Calculated properties

amorphous form of In2O3, In atom (neighbours O at 2.10, 2.14, 2.20, 2.21 and 2.32 Å; nearest metal In at 3.25 Å; 4.85 Å from the defect) at an O vacancy (charge +1; the missing O was bonded to 4 In; nearest metals In at 1.9 Å, In at 2.2 Å, In at 2.2 Å, In at 2.7 Å and In at 4.0 Å) by r²SCAN (remark: not checked against measurements; a learned potential made the glass; it may ionize in a larger cell; this method's Ga and In couplings were 30 to 70% too small in two measured radicals; the isotropic part lacks core polarization; this form is never the stable one in HSE06) => isotropic ¹¹⁵In hyperfine coupling 97.0 MHz, principal ¹¹⁵In hyperfine value (smallest in size) 94.0 MHz, principal ¹¹⁵In hyperfine value (middle in size) 95.0 MHz, principal ¹¹⁵In hyperfine value (largest in size) 101 MHz
gaseous GeF4(PH3) by PBE0-D3(BJ) => dipole moment 4.95 D, HOMO energy -9.11 eV, calculated HOMO-LUMO gap 7.58 eV, zero-point energy 94.7 kJ/mol, standard entropy at 298 K 392 J/(mol K), harmonic wavenumber of the strongest infrared band 750 cm-1